Simulation summary

cubic Mg₂Si (Fm3̄m, #225), substitutional niobium impurity at the magnesium site, x_Nb = 3.85% | DFT-LDA (remark: doubtful) | total spin magnetic moment of the cell: 1.04 μ_B
monoclinic AgAuCl₄ (C2/c, #15), 2D sheet, 2L | HISS+SOC | theoretical lowest direct band-gap energy E_dir: 2.976 eV
tetragonal Zr₄Pd₄Cu₄Ga₂AlIn (I4̄2m, #121) | SevenNet-l3i5 (machine-learned potential) | bulk modulus B: 125 GPa
cubic CuMn₂Se₄ (Fd3̄m, #227) | HISS | largest atomic spin magnetic moment: 4.234 μ_B
monoclinic Hf₂ZrS₄Se₂ (Cm, #8), 2D sheet, 2L | rVV10 | cleavage energy Ecl: 0.39 J/m2
tetragonal Ta₃Mo₂ (I4/mmm, #139), (110) slab, 6.8 Å thick | hybrid DFT (HSE06) (remark: doubtful: it includes the strain energy of another functional's geometry) | surface energy γ: 2.92 J/m2
Co3PtCu8Al2 (Pm) | hybrid DFT (HSE06) (remark: doubtful: the cell isn't fully relaxed) | volume per atom: 12.8 Å3/atom
monoclinic Cs₂SrZn₂Se₄ (C2/m, #12), (110) slab, 12.2 Å thick | hybrid DFT (HSE06) | theoretical lowest direct band-gap energy E_dir: 2.956 eV
trigonal Si₅C₃ (P3m1, #156) | MACE-MPA-0 (machine-learned potential) | ΔHf: 0.07 eV/atom
La6RuIr2Rh (R3) | optB88-vdW | N(E) within ~0.4 eV of EF: 0.559 states/eV per atom
monoclinic Ca₃Pt₂Ga₄ (C2/m, #12), substitutional cobalt impurity at the platinum site, 1 out of 6 | hybrid DFT (HSE06) | substitution energy E_sub: 3.08 eV
rhombohedral LiMgH₃ (R3̄, #148), substitutional zinc impurity at the lithium site, 1 out of 8 | DFT (r2SCAN) (remark: doubtful: the moment doesn't fit the electron count, so bands are partly filled on this k-mesh) | theoretical largest gap near EF: 3.050 eV | theoretical energy gap between occupied and unoccupied states: 0.000 eV
InAl5P3Sb3 (P3m1), Zn substituting for In, 1 in 4 | DFT (r2SCAN) | a: 4.122 Å | unit-cell parameter c: 20.58 Å | doped-site bond distance d_avg, averaged over the 4 nearest neighbours: 2.521 Å | relative change in mean atomic volume: -1.384 %
Zr5Sn3N (P63/mcm) | v2-sregTM | N(E) within ~0.4 eV of EF: 0.533 states/eV per atom
SrAuP (I41md), (100) surface, 8.5 Å film | DFT (r2SCAN) | surface energy γ: 0.94 J/m2
pyrite-type PbO₂, (001) slab, 8.1 Å thick | hybrid DFT (HSE06) (remark: doubtful: it includes the strain energy of another functional's geometry) | surface energy γ: 1.01 J/m2
Pd3In (Pm-3m), Cd substituting for Pd, 1 in 24 | hybrid DFT (HSE06) | N(E) within ~0.4 eV of EF: 0.372 states/eV per atom
LaPtRhGe2 (P4/nmm), (100) surface, 6.4 Å film | DFT (r2SCAN) | surface energy γ: 1.37 J/m2
trigonal ordered Ge₁.₅Si₃.₅C (P3m1, #156) | SCAN | N(E) within ~0.4 eV of EF: 0.081 states/eV per atom
HfTi5Nb2N8 (I4/mmm), Mo substituting for Ti (site 1 of 2), 1 in 10 | r2SCAN-L (remark: doubtful: it includes the strain energy of another functional's geometry) | substitution energy E_sub: 2.98 eV
Fe2Pd8Ag, (100) film, about 13 Å thick (on the ordered crystal's own axes), with Ru for the outermost Fe | hybrid DFT (HSE06) | N(E) within ~0.2 eV of EF: 0.371 states/eV per atom | electron spin polarization in an energy window around EF: -38.39 % | largest atomic spin magnetic moment: 3.791 μ_B
GaBP2 (P-4m2), Bi substituting for P, 1 in 16 | DFT (PBEsol) | substitution energy E_sub: 2.34 eV
post-titanite CaGe₂O₅, substitutional gold impurity at the calcium site, 1 out of 4 | r2SCAN+D3(BJ) | substitution energy E_sub: 9.36 eV
Ag5Cu4 (Fmm2), (100) surface, 7.8 Å film | DFT (r2SCAN) | work function Φ: 4.29 eV
monoclinic La₆AuAg (C2/m, #12) | DFT (PBEsol) | a: 7.478 Å | lattice parameter b: 7.475 Å | unit-cell parameter c: 9.217 Å
MgO | ωB97X | median photon energy hν for optical transitions: 18.97 eV
tetragonal Nb₁₄MoIn (P4/mmm, #123), neutral niobium vacancy (site 5 of 5), relative to the pure elements, supercell of 32 atoms | hybrid DFT (HSE06) (remark: doubtful: it includes the strain energy of another functional's geometry) | defect formation energy: 3.11 eV
tetragonal ZrS (I4₁md, #109), substitutional molybdenum impurity at the zirconium site, 1 out of 18 | DFT (PBEsol) | substitution energy E_sub: 3.21 eV
rhombohedral Ni₂CuAl₄ (R3m, #160), neutral nickel vacancy (next to 6 Al and 6 Ni), 28-atom supercell | DFT (r2SCAN) | mean outward displacement of first-shell atoms from the defect site: -0.021 Å | maximum atomic displacement in the host lattice: 0.046 Å
trigonal AgCu₂ (P3̄m1, #164), (112̄0) slab, 6.7 Å thick | PET-MAD-S 1.6 (machine-learned potential) | surface energy γ: 1.36 J/m2
Cs4Cl3Br (I4/mmm), (100) surface, 7.0 Å film | PBEsol+D3 | electron affinity χ: 1.16 eV
hexagonal RuCo₃ (P6̄m2, #187) | DFT (r2SCAN) | net magnetic moment μ: 1.26 μB per atom